DFT results

## TiSi (Cmcm), (010) surface, 14.0 Å film
PET-OMat-S (machine-learned potential) results
specific surface energy: 1.69 J/m²

## (1 0 0) tetragonal In5PAs2Sb2 surface (I-4m2, #119), 4.4 Å film
DFT (LDA) results
remark: doubtful: it includes the strain energy of another functional's geometry
specific surface energy: 0.52 J/m²